Calculated properties

We ran r2SCAN+D3(BJ) on trigonal NbTiSe4 in P-3m1 and found that its min. optical phonon freq. at Γ (imag. as negative) is 29.24 cm^-1.
We ran rVV10 on rhombohedral TaO2H in R3m and found that its calculated Eg^dir is 3.137 eV.
We ran r²SCAN on orthorhombic CaBa3Te4 in Cmmm (biaxial ε∥ = -2%, (001) plane) and found that its elastic strain energy is 6.667 meV/atom and its ⟨σ∥⟩ (tension positive) is -1.335 GPa.
We ran GGA-PBEsol on orthorhombic strontium orthostannate (Sr2SnO4) in Cmce (remark: without LO-TO splitting) and found that its top zone-centre optical mode is 733 cm^-1.